DFT results

When the (10-1) surface of Sr2Si3O8 (space group P21) is calculated with DFT (r2SCAN), the E_surf is 1.0 J/m².